First-principles data

When CuAu-I AlInAs2 ((001)-plane biaxial strain: +2.4%) is calculated with DFT (PBEsol), the relative change in the (001) interplanar spacing is -2.703 %.

We ran PBEsol+D3(BJ) on CdIn2Se4 in I-42m, no. 121 and found that its volume is 27 Å3/atom.

We ran r2SCAN meta-GGA on SrNb2C2 in P2/m and found that its volume is 18 Å3/atom.

When LaLuY2O6 in I-42m, no. 121 is calculated with DFT (PBEsol), the ΔE_f is -3.2 eV per atom.

When RuCoNiGe6 in P3m1, no. 156 is calculated with MACE-MPA-0 (machine-learned potential), the G_Hill is 30.90 GPa, the aggregate Young's modulus Y (VRH) is 85.46 GPa, the c11 is 155.3 GPa, the c12 is 98.46 GPa, the c13 is 103.8 GPa and the c33 is 172.0 GPa.

We ran r2SCAN meta-GGA on a 2D sheet of GeSb2S4 (constrained to the GeSb2Se4 lattice) (remark: doubtful) and found that its density of electronic states g(E) within roughly 0.2 eV on either side of the Fermi level is 0.099 states/eV per atom.

When VZr3S2Se6 in Pm, no. 6 is calculated with DFT (PBE), the density of electronic states g(E) within roughly 0.4 eV on either side of the Fermi level is 0.352 states/eV per atom, the DOS spin polarization near E_F is 59.82 % and the largest single-site spin moment (m_max) is 1.553 μ_B.

When a sheet of NbMoTe4 (-0.5% biaxial strain in its plane) is calculated with DFT (PBE), the density of electronic states g(E) within roughly 0.2 eV on either side of the Fermi level is 0.333 states/eV per atom, the strain energy is 0.625 meV per atom and the mean normal membrane stress (tension positive) is -0.531 N/m.

We ran PBE+rVV10L on InGaAlAs3 in Imm2, no. 44 (remark: doubtful: it includes the strain energy of another functional's geometry) and found that its ΔE_f is -0.3 eV per atom.

When Cr2VWMn4 in R-3m, no. 166 ((0001)-plane biaxial strain: +2.25%) is calculated with r2SCAN meta-GGA, the density of electronic states g(E) within roughly 0.2 eV on either side of the Fermi level is 1.206 states/eV per atom.

When AgMnO2 in Cmcm, no. 63 (+3% biaxial (001) strain at constant perpendicular cell length) is calculated with DFT (PBEsol), the total magnetic moment per atom is 1.0 μB/atom.

When zinc-blende AgCl (+3% uniaxial strain parallel to [110]) is calculated with RPBE, the theoretical E_g^dir is 1.564 eV. When unstrained AgCl (Fm-3m) is measured, the smallest direct gap is 5.15 eV.